DFT results

Zr5Al2C3 (R-3m) | DFT-PBE (remark: doubtful: it includes the strain energy of another functional's geometry) | formation energy from the elements -0.76 eV atom⁻¹
Pd5CoGeSi2 (Amm2) | PET-OMat-S (machine-learned potential) | G_VRH 46.18 GPa | modulus of elasticity (Hill average) 126.3 GPa | isotropic Poisson ratio (VRH) 0.368 | polycrystalline longitudinal sound velocity 4.874 km s⁻¹ | transverse elastic wave velocity in the polycrystal 2.228 km s⁻¹ | Debye temperature ΘD from the average sound velocity 308.2 K